Simulation summary

According to PBE0-D3(BJ)//ωB97X-D3(BJ), the gas-phase oxidative addition Rh(hfac)(CO)2 + HCl → RhH(hfac)Cl(CO)2 (hfac: hexafluoroacetylacetonate) (remark: the same calculation in ωB97M-V missed its lab check on transition metals' reaction enthalpies) has a molar reaction enthalpy ΔrH at T = 298 K of 25.0 kJ/mol.
According to hybrid DFT (HSE06), a defect pair of substitutional Ge on the Ga site and a native N interstitial in gallium nitride (net spin 1 μB at charge +1 and 0 μB at charge 0) (remark: the carrier changes its orbital on the way; such barriers missed their lab check, and real ones can be far lower) has an electron capture barrier Eb (classical, CCD, initial charge state q = +1) of 0.14 eV, a Marcus barrier for electron capture in charge state +1 of 0.11 eV and a Marcus hole-capture barrier, q = 0 of 0.32 eV.
According to optB86b-vdW, a bilayer of MoSiGeN4 (N-Si-N-Mo-N-Ge-N from the bottom) in AbBcBbA BcCaCcB stacking (sites lettered from the bottom, anions in capitals) (remark: not checked against measurements) has a distance from the top atomic plane of the lower layer to the bottom atomic plane of the upper layer of 2.946 angstrom, an electrostatic potential of the top vacuum region relative to the bottom one of -950.8 mV, a rigid-layer shear mode frequency of 15.9 cm^-1 and a rigid-layer breathing mode frequency of 29.8 cm^-1.
At the LAK on r²SCAN geometries level, an O atom (bonded to 1 In and 2 Ga; 2.83 Å from the defect) at interstitial H (charge +1; as a hydroxyl; nearest metals Ga at 2.2 Å, Ga at 2.5 Å, In at 2.6 Å, Ga at 2.8 Å and Ga at 3.0 Å) in In-Ga-O in the amorphous phase (In:Ga at. ratio 1:5) (remark: such values missed their lab check; a learned potential made the glass) shows a C_Q (e²qQ/h) of ¹⁷O of 5.04 MHz.
At the r²SCAN-D4//ωB97X-D3(BJ) level, WCl6 + Al(N(CH3)2)3 → W(N(CH3)2)Cl5 + Al(N(CH3)2)2Cl (ligand exchange, gas phase) (remark: not checked against measurements) shows a molar reaction enthalpy ΔrH at T = 298 K of -114.0 kJ/mol.
According to r²SCAN+rVV10 on rev-vdW-DF2 geometries, an ordered monolayer of the carboxylic acid C3H6O2 (R-COOH → RCOO* + ½ H2, R = ethyl) on clean Al(111) single-crystal surface (4.15 molecules per nm², 2 per cell) (remark: this kind of calculation missed its lab check; such changes were mostly too negative; a thicker slab binds a little more weakly) has a work function difference (coated minus uncoated) of -1.78 eV.
At the binary-encounter-Bethe (BEB) theory on G0W0 levels//ωB97X-D3(BJ) level, gaseous HfCl2Br (name: bromodichlorohafnium) (remark: not checked against measurements) shows a total EI cross section (8 eV) of 0.00264 Å², a total EI cross section (10 eV) of 0.261 Å², a total EI cross section (12 eV) of 0.626 Å², a total EI cross section (15 eV) of 3.00 Å², a total EI cross section (20 eV) of 7.00 Å² and a total EI cross section (30 eV) of 11.7 Å².
According to HSE06-D3(BJ) on r²SCAN+rVV10 geometries, an antiparallel bilayer of GaSe-type AlS on HfS2 midway between AbC AccA and AbC BaaB stacking (sites lettered from the bottom, anions in capitals, strained to a common lattice) (remark: not checked against measurements; sensitive to the layer spacing, which this method didn't relax) has an energy relative to AbC AccA stacking of 22.49 meV per unit cell.
According to r²SCAN+rVV10//rev-vdW-DF2, Ni(CO) on Ni-terminated δ-Ni2Si(100) (b < a < c setting) with 15.3 Si nm⁻² preadsorbed (1.05 nm² cell) (remark: the same calculation in rev-vdW-DF2 missed its lab check on clean surfaces) has a formation energy (reference phases: Ni(s), CH4(g), H2O(g), H2(g)) of 1.19 eV and an adsorption energy relative to that on the clean surface (positive = destabilized) of -0.01 eV.
According to DFT (r2SCAN), titanium disilicide (Fddd, No. 70) (C54 structure, axes b < a < c, in uniaxial strain normal to (010), lateral lattice held) has a smallest Christoffel matrix eigenvalue ρv² over all directions at 12% tensile strain of 48.4 GPa and a smallest Christoffel matrix eigenvalue ρv² over all directions at 15% tensile strain of 32.5 GPa.
At the r²SCAN+rVV10 level, the ligand transfer F* + SiCl(CH3)3 → Cl* + SiF(CH3)3, which hands Cl to a top Al atom (originally bonded to 6 F) on α-AlF3(01-12) at the hexacoordinated surface site (1.92 nm² cell) (remark: not checked against measurements) shows an energy of adsorption before the reaction step (negative if bound) of -1.15 eV, a reaction energy from the separated reactants to the adsorbed products, before desorption of -0.79 eV and an energy of the separated products relative to the separated reactants, in the most stable surface configuration found of -0.04 eV.
At the HSE06 ΔSCF on r²SCAN geometries level, a Zn atom (neighbours O at 1.94, 1.95 and 2.01 Å; H at 1.61 Å; nearest metal Zn at 2.93 Å; 1.61 Å from the defect) at interstitial H (charge -1; as H on metal; nearest metals Zn at 1.6 Å, Ga at 1.7 Å, Ga at 3.1 Å, Zn at 3.2 Å and Zn at 3.4 Å) in amorphous Ga-Zn oxide (Ga:Zn = 1:5) (remark: not checked against measurements; a learned potential made the glass; usually not the lowest form at this charge; without the cell's charged background, about 0.2 eV higher per unit of positive charge) shows a Zn 2p core-level shift (CLS) from the mean Zn binding energy in the pristine film of 0.04 eV.
At the CCSD(T)//ωB97X-D3(BJ) level, the gas-phase silylation IrCl3 + SiH2Cl2 → Ir(SiHCl2)Cl2 + HCl (remark: not checked against measurements; a large T1 diagnostic; strong spin-orbit coupling is left out; its basis overbinds saddles with such heavy atoms, so the barrier is probably too low) shows an enthalpy change from the isolated reactants to the transition state of step 2 of 2 on the S = 1 surface at 298 K of -54.4 kJ/mol.
According to rev-vdW-DF2, the band of the Sn-H stretch of SnH bonded to three Si (one mode per cell) at the reacting site after the step AsH3(g) → AsH2* + H* (at the two atoms of one dimer (bare Si and bare Sn)) on bare Si(001)-2×1 (2.4 nm² cell) (remark: not checked against measurements; the product may have lower forms) has a surface-normal component of the infrared intensity per cell of 32 km/mol.
At the hybrid DFT (HSE06) level, substitutional Ag on the Ti site in tetragonal strontium titanate (I4/mcm, No. 140) (charge -2, spin 1/2, about Ci symmetry, nucleus: O with 1 Ti at 1.84 Å, 1 Ag at 2.07 Å and 4 Sr at 2.61 to 2.94 Å, 2.07 Å from the atom with the most spin, mean of 2 alike) (remark: some of the distortion may be the host's own) shows a ¹⁷O HFC principal value Aii (lowest in magnitude) of -56.9 MHz, a ¹⁷O HFC principal value Aii (second largest in magnitude) of -56.9 MHz, a principal component of A(¹⁷O) with the largest absolute value of -113 MHz and a core-polarization contribution to the ¹⁷O isotropic hyperfine coupling constant of 15.5 MHz.
At the r²SCAN with a full core hole level, an O atom (neighbours Ga at 1.84 Å (which has 4 O), Ga at 1.86 Å (5 O), Ga at 2.04 Å (5 O)) in Ga2O3 (amorphous) (defect-free, quenched sample 5, 1 eV broadening, energy scale calibrated to ZnO's measured peak) (remark: not checked against measurements; a learned potential made the glass) shows an O K-edge σ_abs at peak 1 of 3 of 1.41 Mb, a σ_peak (O K-edge, 2nd of 3 peaks) of 0.81 Mb and an O K-edge XANES intensity at the top of peak 3 of 3 (as a cross section) of 0.71 Mb.